PBE0-D3(BJ)//ωB97X-D3(BJ) predicts that the gas-phase ion-pair formation e⁻ + BMeEt → BEt⁺ (rearranged) + CH3⁻ + e⁻ (remark: not checked against measurements) has a thermochemical threshold energy at 0 K of 11.73 eV. r2SCAN + T-matrix gives O on C's site in 4H-SiC in P63mc (4H polytype, hexagonal (h) C site, neutral, O relaxed off the site) (remark: not checked against measurements; rough, as a distortion around the defect is nearly unstable) a resonant phonon-scattering frequency of 2.8 THz.